Simulation summary

Crystal	Space group	Case	Theory	Volume [Å³ per atom]
Pt6Ge2Si	P-62m	+1% uniaxial strain along [1-100]	DFT-LDA	14.7